Q: What does LAK on r2SCAN geometries give for an O atom (bonded to 4 In; 2.89 Å from the defect) at an O vacancy holding one H (charge +1; as H on metal; the missing O was bonded to 1 In and 3 Zn; nearest metals Zn at 1.7 Å, In at 2.2 Å, Zn at 2.4 Å, Zn at 2.5 Å and In at 3.3 Å) in amorphous InZnO_x (In/Zn = 1/1) (remark: such values missed their lab check; a learned potential made the glass)?
A: The electric quadrupole coupling constant C_Q of the O-17 nucleus is -1.93 MHz.

Q: What does LAK on r2SCAN geometries give for an O atom (bonded to 3 In and 1 Zn; to 2 In and 1 Zn without the defect; 3.90 Å from the defect) at an O vacancy holding one H (charge -1; as H on metal; the missing O was bonded to 1 In, 1 Ga and 1 Zn; nearest metals Zn at 1.8 Å, In at 2.4 Å, Ga at 2.8 Å, In at 2.9 Å and Zn at 3.0 Å) in low-density amorphous InGaZnO4 (5.53 g/cm³) (remark: such values missed their lab check; a learned potential made the glass; metals trap two of the electrons, and in HSE06 such forms are almost never as stable as charge +1; includes a lasting rearrangement of the glass)?
A: The electric quadrupole coupling constant C_Q of the O-17 nucleus is -3.39 MHz.

Q: What does r2SCAN give for an O atom (bonded to 1 In and 2 Ga; 3.92 Å from the defect) at interstitial H (charge +1; as a hydroxyl; nearest metals Ga at 2.4 Å, Ga at 2.5 Å, Ga at 2.8 Å, Ga at 2.8 Å and In at 3.2 Å) in amorphous 2:3:1 indium-gallium-zinc oxide (remark: such values missed their lab check; a learned potential made the glass)?
A: The electric quadrupole coupling constant C_Q of the O-17 nucleus is 4.85 MHz and the η (EFG) is 0.83.

Q: What does r2SCAN with semicore states give for an O atom (bonded to 2 In and 2 Ga at 1.92 to 2.28 Å) in amorphous InGaO_x (In/Ga = 1/1) (defect-free, melt-quenched sample 1) (remark: such values missed their lab check; a learned potential made the glass)?
A: The electric quadrupole coupling constant C_Q of the O-17 nucleus is -2.63 MHz.